Simulation summary

With r2SCAN+rVV10, we obtain for RbMnAs (P4/nmm) a net magnetization of 0.00 μ_B/atom.
With r2SCAN+rVV10, we obtain for LiPa7P4S12 (P1) a cell volume per atom of 23.3 Å³/atom.
Calculations on Ba2IrPtBr (P-6m2) with LDA yield a calculated band gap Eg of 0.00 eV.
Calculations on Ba4Bi2O (I4mm) with r2SCAN+rVV10 yield an electron band mass of 0.24 m₀.
With r2SCAN, we obtain for Li2Pt3 (R-3m) a density of 14.19 g/cc, an atomization energy per atom of 4.55 eV per atom and a DOS(EF) of 0.328 per eV per atom.
Calculations on Mo2IrB2 (P4/mbm) (wavelength: 633, thickness: 10) with PBEsol, from the optical spectrum yield a free-carrier plasma frequency ωp of 3.76 eV.
Calculations on LiMgAu2 (Fm-3m) with r2SCAN, from the optical spectrum yield a free-carrier plasma frequency ωp of 8.37 eV.
With r2SCAN+rVV10, we obtain for ZrTaO3(BO3) (R3) a static relative permittivity of 21.7.